When Mg on Al's site next to Si on Al's site in wurtzite AlN (P63mc) (charge +1, spin 1/2, about C1 symmetry, nucleus: N with 3 Al at 1.90 to 1.91 Å and 1 Mg at 2.24 Å, with the most spin) is calculated with HSE06, the ¹⁴N isotropic hyperfine coupling constant is 16.7 MHz, the nitrogen-14 anisotropic hyperfine parameter (A∥ − a)/2 is 31.1 MHz, the CQ(¹⁴N) is 5.18 MHz, the ηQ is 0.01, the spin density integrated over the atom's Voronoi cell is 0.658 electrons and the spin-up minus spin-down s occupation in the atom's PAW sphere is 0.015 electrons.